DFT results

Q: What does r2SCAN meta-GGA give for Co4Si3B [R3]?
A: The cell volume per atom is 10.0 Å³/atom.

Q: What does r2SCAN meta-GGA give for the potassium copper zirconium oxide KCu3Zr2O6 [C2/m, monoclinic]?
A: The cell volume per atom is 14.8 Å³/atom.

Task: estimate the r2SCAN meta-GGA result for ordered Ba0.2Sr0.8O [R-3m, rhombohedral].
Answer: cell volume per atom 17.9 Å³/atom

Task: estimate the r2SCAN meta-GGA result for CsTaTeO6 [Imma].
Answer: cell volume per atom 15.2 Å³/atom

Task: estimate the r2SCAN meta-GGA result for CoInGa2(BO3)4 [R-3].
Answer: cell volume per atom 8.8 Å³/atom

Task: estimate the r²SCAN+rVV10 result for the sodium tin phosphide NaSnP [R3m, rhombohedral].
Answer: cell volume per atom 25.6 Å³/atom

Task: estimate the r2SCAN meta-GGA result for ordered Sn0.5Si0.5O2 [I4_1/amd, tetragonal].
Answer: cell volume per atom 10.6 Å³/atom

Task: estimate the r2SCAN meta-GGA result for IPSe2Zn4 [I-42m, tetragonal].
Answer: cell volume per atom 24.0 Å³/atom